First-principles data

compound & symmetry & theory & remark & magnetic moment per atom [μB/atom] \\
\hline
zircon-type HfSiO$_{4}$ & - & DFT-HSE06 & - & 0.00 \\
RbAuSeS & Pmc21 & r²SCAN+rVV10 & - & 0.00 \\
Hf3GeO8 & I-42m & DFT-r2SCAN & - & 0.00 \\
CrZrS2 & P-3m1 & DFT-r2SCAN & the magnetic order is undecided & 1.00 \\
GdYB4C4 & P4/m & DFT-r2SCAN & - & 0.71 \\
Tl3PbSBr3 & R3m & optB88-vdW & - & 0.00 \\
RhTeCl & P6$_{3}$mc & r²SCAN+rVV10 & - & 0.00 \\
BaCo2Ga6Al3 & P6/mmm & DFT-r2SCAN & - & 0.00 \\